DFT results

## YMgCu4 (F-43m)
DFT (r2SCAN) results
volume: 15.3 Å³ per atom

## Ni5O12Ta3 (R-3, no. 148)
DFT (r2SCAN) results
shear modulus: 59 GPa
Young's modulus: 160 GPa

## CuNd3O (Cmcm, no. 63)
DFT (r2SCAN) results
formation energy: -1.26 eV per atom

## Zr2Ta2SnC3Sb (R3m)
r2SCAN+rVV10 results
density: 9.30 g/cm³
cohesive energy: 7.07 eV/atom
states at Fermi level: 0.529 per eV per atom

## Fe6GaRu7 (R-3, no. 148)
DFT (r2SCAN) results
theoretical band gap: 0.00 eV

## Sr2Zr3N5 (R-3m)
DFT (r2SCAN) results
bulk modulus: 178 GPa

## CsGaH2 (Cmcm, no. 63)
hybrid DFT (HSE06) results
theoretical band gap: 1.49 eV

## Li2PbS2 (P-3m1, no. 164)
DFT (r2SCAN) results
density: 4.68 g/cm³
energy above competing phases: 27 meV/atom
cohesive energy: 3.51 eV/atom

## Ni4Pd5Ti2Zn (P4/mmm, no. 123), (113)-oriented surface
DFT (r2SCAN) results
surface energy: 1.89 J/m²

## Sr2LaN2Cl (P-3m1)
DD-r2SCANH with spin-orbit coupling results
theoretical band gap: 2.46 eV

## Au14Ba13Bi14 (R-3m, no. 166)
DFT (r2SCAN) results
net magnetic moment: 0.00 μB per atom

## AgAl2CdLiS5 (C222, no. 21)
r2SCAN+rVV10 results
volume: 21.2 Å³ per atom